When the initial uptake of bis(ethylcyclopentadienyl)ruthenium after the inhibitor 1-hexyne (100 Pa; a layer with a one-molecule gap in each cell wherever it stays) on bare TiN(100) substrate compared with an amorphous Si3N4 substrate exposing 4.3 NH2 and 4.3 NH sites per nm² (p_precursor = 10 Pa) is calculated with transition-state theory on rev-vdW-DF2//r2SCAN+rVV10 (no better than guessing on published processes) (remark: this method missed its lab check on sticking probabilities; first steps on ideal surfaces, not a film's selectivity; one patch of a glass that a learned potential made; the limits are for a further step that takes 1 s or no time; the slab has a lower form; this approach missed its lab check on selectivity; uptake on Si3N4 is rough; uptake on TiN(100) may be too low), the lower-bound log₁₀ uptake-rate ratio, TiN(100)/Si3N4, at 150 °C is 14.8, the lower-bound log₁₀ uptake-rate ratio, TiN(100)/Si3N4, at 350 °C is 10.2, the upper limit of log10 of the uptake rate on TiN(100) over that on Si3N4 at 150 °C is 18.7 and the upper limit of log10 of the uptake rate on TiN(100) over that on Si3N4 at 350 °C is 12.9.